Simulation summary

Within r2SCAN+rVV10, RbCrSnTe3 (space group P2_1/m) is found to have a first-neighbor distance r(Cr–Te) of 2.71 angstrom, a first-neighbor distance r(Sn–Te) of 2.82 angstrom and a first-neighbor distance r(Rb–Te) of 3.61 angstrom.
CBrF3 (space group P21/c) was studied in r2SCAN+rVV10, where its first-neighbor distance r(C–F) equals 1.33 angstrom and its first-neighbor distance r(C–Br) equals 1.94 angstrom.
BaMnAsO6 (space group P312) was studied in r2SCAN+U, where its first-neighbor distance r(As–O) equals 1.83 angstrom, its first-neighbor distance r(Mn–O) equals 1.88 angstrom and its first-neighbor distance r(Ba–O) equals 2.68 angstrom.
Within r2SCAN+rVV10, Rb2LiPSe4 (space group Fddd) is found to have a first-neighbor distance r(P–Se) of 2.21 angstrom, a first-neighbor distance r(Li–Se) of 2.51 angstrom and a first-neighbor distance r(Rb–Se) of 3.47 angstrom.
CuSbTe (space group Pnma) was studied in r2SCAN+rVV10, where its first-neighbor distance r(Cu–Sb) equals 2.54 angstrom and its first-neighbor distance r(Cu–Te) equals 2.55 angstrom.
Within r2SCAN meta-GGA, Ta4W3Cr (space group P4/mmm) is found to have a first-neighbor distance r(Ta–Cr) of 2.73 angstrom and a first-neighbor distance r(Ta–W) of 2.78 angstrom.
AuGe4Te5 (space group I4/mmm) was studied in r2SCAN+rVV10, where its first-neighbor distance r(Au–Te) equals 2.92 angstrom and its first-neighbor distance r(Ge–Te) equals 2.92 angstrom.
CuAsOSe (space group P2_1) was studied in r2SCAN meta-GGA, where its first-neighbor distance r(As–O) equals 1.79 angstrom and its first-neighbor distance r(Cu–Se) equals 2.35 angstrom.